Calculated properties

| compound | system | method | remark | thermodynamic threshold (T = 0 K) [eV] |
|---|---|---|---|---|
| O⁺ fragment ion production via e⁻ + SO(OH)₂ → S(OH)₂ + O⁺ + 2e⁻ in the gas phase | parent molecule: sulfurous acid | B2GP-PLYP-D3(BJ)//ωB97X-D3(BJ) | not checked against measurements | 18.51 |
| gas-phase ion-pair formation e⁻ + B(allyl)Me2 → B(allyl)Me⁺ + CH3⁻ + e⁻ | - | B2GP-PLYP-D3(BJ)//ωB97X-D3(BJ) | not checked against measurements | 10.37 |
| H⁺ fragment ion production via e⁻ + InH₃(AsH₃) → InH₂(AsH₃) + H⁺ + 2e⁻ in the gas phase | - | CCSD(T)//ωB97X-D3(BJ) | not checked against measurements | 16.70 |
| gas-phase dissociative ionization e⁻ + V(O)Me → VO⁺ + CH3 + 2 e⁻ | - | CCSD(T)//ωB97X-D3(BJ) | not checked against measurements; some of this molecule's thresholds have a large triples correction | 9.65 |
| gas-phase dissociative electron attachment e⁻ + Se(vinyl) → Se⁻ + C2H3 | - | r²SCAN-D4//ωB97X-D3(BJ) | not checked against measurements | 1.15 |
| O⁺ fragment ion production via e⁻ + WOF → WF + O⁺ + 2e⁻ in the gas phase | - | PBE0-D3(BJ)//ωB97X-D3(BJ) | not checked against measurements | 21.36 |
| gas-phase DEA channel La(NH₂)₂ + e⁻ → La(NH₂)⁻ + NH₂ | - | CCSD(T)//ωB97X-D3(BJ) | not checked against measurements | 3.24 |
| reaction SiHF(g) + e⁻ → SiF(g) + H⁻(g) | - | CCSD(T)//ωB97X-D3(BJ) | not checked against measurements | 2.44 |
| gas-phase dissociative electron attachment e⁻ + ZrCl(OMe) → ZrCl + OCH3⁻ | - | PBE0-D3(BJ)//ωB97X-D3(BJ) | not checked against measurements; a ground state's spin is unsure | 3.64 |
| gas-phase dissociative ionization e⁻ + TiMeF2 → TiMeF⁺ + F + 2 e⁻ | - | CCSD(T)//ωB97X-D3(BJ) | not checked against measurements | 13.86 |
| electron-impact production of I⁺ from gaseous IrI with neutral Ir and 2 free electrons in the final state | - | ωB97M-V//ωB97X-D3(BJ) | not checked against measurements; includes a large, rough spin-orbit shift | 12.90 |
| the gas-phase dissociative ionization e⁻ + Co(CO)2(NO)(CNMe) → Co(CO)2(CNMe)⁺ + NO + 2 e⁻ | CNMe: methyl isocyanide | r²SCAN-D4//ωB97X-D3(BJ) | not checked against measurements | 9.28 |
| gas-phase ion-pair formation e⁻ + BCl3(thf) → BCl2(thf)⁺ + Cl⁻ + e⁻ | thf: tetrahydrofuran | ωB97M-V//ωB97X-D3(BJ) | not checked against measurements | 6.25 |
| gas-phase dipolar dissociation e⁻ + [InI₃]2 → InI₃⁺ + InI₃⁻ + e⁻ | - | r²SCAN-D4//ωB97X-D3(BJ) | not checked against measurements | 7.46 |
| dissociative ionization of gas-phase LaO(OH) by electron impact to give La(OH)⁺ + O + 2e⁻ | - | r²SCAN-D4//ωB97X-D3(BJ) | not checked against measurements | 12.61 |
| the gas-phase ion-pair formation e⁻ + Rh(NMe2) → Rh⁺ + NMe2⁻ + e⁻ | - | ωB97M-V//ωB97X-D3(BJ) | not checked against measurements; an atom's spin-orbit lowering may be too small | 8.95 |
| gas-phase ion-pair formation e⁻ + GaCl(NMe2) → GaCl⁻ + NMe2⁺ + e⁻ | - | PBE0-D3(BJ)//ωB97X-D3(BJ) | not checked against measurements; a ground state's spin is unsure; the ion is taken intact, though it has a lower isomer | 9.23 |
| the gas-phase dissociative electron attachment e⁻ + SiH(NEt2)2 → SiH(NEt2)⁻ + NEt2 | - | r²SCAN-D4//ωB97X-D3(BJ) | not checked against measurements | 1.91 |
| dipolar dissociation (DD) channel e⁻ + HfF₂(OH) → [OH]⁻ + [HfF₂]⁺ + e⁻ (gas phase) | - | r²SCAN-D4//ωB97X-D3(BJ) | not checked against measurements | 11.58 |
| gas-phase dissociative ionization e⁻ + GaMe(SMe) → GaMe + SMe⁺ + 2 e⁻ | - | B2GP-PLYP-D3(BJ)//ωB97X-D3(BJ) | not checked against measurements | 10.98 |
| e + V(OH) → V+ + OH- + e (ion-pair production, gas phase) | - | r²SCAN-D4//ωB97X-D3(BJ) | not checked against measurements | 9.72 |
| the gas-phase ion-pair formation e⁻ + CF3I → CF2I⁺ + F⁻ + e⁻ | - | B2GP-PLYP-D3(BJ)//ωB97X-D3(BJ) | not checked against measurements | 9.74 |
| Cl⁺ fragment ion production via e⁻ + TiF₂Cl → TiF₂ + Cl⁺ + 2e⁻ in the gas phase | - | PBE0-D3(BJ)//ωB97X-D3(BJ) | not checked against measurements | 17.73 |
| reaction ReOCl₃(g) + e⁻ → ReOCl₂(g) + Cl⁻(g) | - | CCSD(T)//ωB97X-D3(BJ) | not checked against measurements; some of this molecule's thresholds have a large triples correction | -0.55 |